| Crystal | System | Method | Remark | Shortest lattice constant [Å] | Middle lattice constant [Å] | Longest lattice constant [Å] | Volume per formula unit [Å³] | Largest displacement from an ideal site [Å] |
|---|---|---|---|---|---|---|---|---|
| zinc- and fluorine-doped TiO₂ of the α-PbO₂ type (1 Zn in place of titanium and 2 F in place of oxygen in 16 formula units) | lowest-energy configuration found, zero stress, space group C2 | r²SCAN+rVV10 | not checked against measurements; the α-PbO2-type cell's phonons weren't tested | 4.543 | 4.907 | 5.515 | 30.74 | 0.21 |